DFT-r2SCAN predicts that chromium at the cobalt position (Cr_Co) in B2 cobalt aluminide (1 in every 16 substituted) (remark: doubtful) has an electronic DOS in a window of about ±0.4 eV centered on the Fermi energy of 0.319 states/eV per atom, a spin polarization near the Fermi level of 35.65 %, a cell spin magnetic moment of 5.898 μ_B and a largest on-site spin moment of 2.872 μ_B. vdW-DF2 predicts that the (100) surface of Ba2ThAg2Se5 (C2/m) (19.0 Å film) has an E_vac − E_CBM of 3.50 eV. DFT-r2SCAN predicts that ZnInGeAs3 (Cm) has an average volume per atom of 24.5 Å^3/atom. DFT-HSE06 gives Te substituting for Se in Co3Sn2Se2 (R-3m) (1 in 8) (remark: doubtful: the run may have ended in a false, metastable or unconverged electronic or spin state) an electronic DOS in a window of about ±0.4 eV centered on the Fermi energy of 0.125 states/eV per atom, a spin polarization near the Fermi level of 53.69 %, a cell spin magnetic moment of 16 μ_B and a largest on-site spin moment of 1.678 μ_B. MS0 predicts that a (010) slab of monoclinic AlGa2AsTe3 (No. 8) (10.2 Å slab) has an E_vac − E_CBM of 4.10 eV. DFT-HSE06 gives the (100) surface of In2BSb3 (I-4m2) (6.4 Å film) an electronic DOS in a window of about ±0.2 eV centered on the Fermi energy of 0.149 states/eV per atom. DFT-PBEsol gives a (110) slab of cubic ZnRhFeTa (No. 216) (8.5 Å slab) a work function of 4.74 eV. r2SCAN+D3(BJ)-ATM predicts that a neutral Te vacancy in Hf2ZrS4Te2 (P-3m1) (36-atom cell) has an electronic DOS in a window of about ±0.4 eV centered on the Fermi energy of 0.276 states/eV per atom. DFT-PBEsol predicts that a (11-20) slab of trigonal Al6Cu3Ir (No. 156) (4.1 Å slab) has a work function of 4.69 eV. DFT-r2SCAN predicts that rock-salt lead polonide has a formation energy per atom of -0.36 eV/atom. SCAN+rVV10 gives monoclinic TiHfS4 (No. 4) (remark: doubtful: it includes the strain energy of another functional's geometry) a formation energy per atom of -1.57 eV/atom. DFT-r2SCAN gives cadmium at the palladium position (Cd_Pd) in L12 Pd3Ti (No. 221) (1 in every 24 substituted) a length of lattice vector a of 3.908 angstrom, an average distance from the impurity site to the 12 nearest atoms of 2.810 angstrom and a change in cell volume per atom of 1.156 %. optPBE-vdW gives lithium at the copper position (Li_Cu) (4-fold site) in orthorhombic GaCu3Y2Ge4 (No. 21) (1 in every 9 substituted) an electronic DOS in a window of about ±0.4 eV centered on the Fermi energy of 0.234 states/eV per atom. DFT-r2SCAN gives V substituting for Sn in Ti3Sn (Pm-3m) (1 in 8) a length of lattice vector a of 4.141 angstrom, an average distance from the impurity site to the 12 nearest atoms of 2.820 angstrom and a change in cell volume per atom of -1.223 %. mBEEF gives Pt substituting for B in BN (F-43m) (1 in 27) a cell spin magnetic moment of 3.002 μ_B. MACE-MPA-0 (machine-learned potential) gives a neutral C interstitial in Mg4Au3Bi (R-3m) (32-atom cell, from the pure elements) an E_form of 2.90 eV. DFT-PBEsol gives a (110) slab of tetragonal Mo5WTa4 (No. 123) (6.8 Å slab) a γ_surf of 3.20 J/m2. DFT-PBEsol gives a neutral sulfur-site vacancy (V_S) in orthorhombic barium zinc oxysulfide (BaZnOS) (No. 29) (pure-element reservoirs, 32-atom supercell) an E_form of 3.39 eV. DFT-HSE06 gives tetragonal Ru2CaBSi2 (No. 123) an average volume per atom of 14.8 Å^3/atom. MS-PBEl gives a (001) slab of tetragonal Pd8Ti (No. 139) (5.8 Å slab) a work function of 4.64 eV. r2SCAN+SOC gives a neutral silver-on-indium antisite (Ag_In) (next to 3 Ag, 3 Au, 3 In and 2 Ni) in trigonal In2AgAuNi (No. 156) (pure-element reservoirs, 30-atom supercell) (remark: doubtful: it includes the strain energy of another functional's geometry) an E_form of 0.58 eV. PET-MAD-S 1.6 (machine-learned potential) predicts that chlorine at the fluorine position (Cl_F) (site 1 of 4) in monoclinic Au2MgF8 (No. 14) (1 in every 32 substituted) has a substitution energy E_sub of 1.72 eV. DFT-HSE06 predicts that a (010) slab of monoclinic InBi3Se6 (No. 11) (4.1 Å slab) has a computed lowest direct band-gap energy E_dir of 1.919 eV. DFT-HSE06 predicts that a neutral barium-site vacancy (V_Ba) in tetragonal AlMg3Ba2Ge4 (No. 115) (pure-element reservoirs, 30-atom supercell) (remark: doubtful: it includes the strain energy of another functional's geometry) has an E_form of 2.69 eV. DFT-HSE06 gives the (10-10) surface of Mg2FeGa3 (P63/mmc) (4.5 Å film) (remark: doubtful) a spin polarization near the Fermi level of 18.48 %. DFT-PBEsol predicts that cubic VCsN2 (No. 227) has a Hill shear modulus of 44.88 GPa, an E_VRH of 118.9 GPa, a Poisson's ratio (Voigt–Reuss–Hill average) of 0.325, an isotropic aggregate V_P of 5.904 km/s, a S-wave velocity of the polycrystalline material of 3.008 km/s and a Debye temperature Θ_D from the average sound velocity of 384.8 K. EV93 predicts that hydrogen at the oxygen position (H_O) in rock-salt barium oxide (No. 225) (1 in every 16 substituted) (remark: doubtful: the moment doesn't fit the electron count, so bands are partly filled on this k-mesh) has a cell spin magnetic moment of 0.771 μ_B and a largest on-site spin moment of 0.012 μ_B. DFT-HSE06 gives a neutral tin-site vacancy (V_Sn) in monoclinic Sn2AlHf5 (No. 15) (pure-element reservoirs, 32-atom supercell) (remark: doubtful: it includes the strain energy of another functional's geometry) an E_form of 3.71 eV. DFT-r2SCAN predicts that tetragonal Au4Pd2Ca (No. 139) has a length of lattice vector a of 6.933 angstrom, a lattice parameter c of 5.396 angstrom, a density of 13.33 g cm⁻³, a mean NN distance of 2.781 angstrom and a mean Pd–neighbor distance (10 nearest neighbors) of 2.811 angstrom. rVV10 predicts that a (010) slab of monoclinic PdPtTe2Se2 (No. 7) (19.6 Å slab) has a work function of 4.71 eV. PET-MAD-S 1.6 (machine-learned potential) gives monoclinic Au2La3Si4 (No. 12) a formation energy per atom of -0.91 eV/atom. DFT-r2SCAN predicts that a neutral aluminum-site vacancy (V_Al) (site 1 of 2) in monoclinic NbTaAl2O8 (No. 8) (36-atom supercell) has a cell spin magnetic moment of 3 μ_B and a largest on-site spin moment of 0.666 μ_B.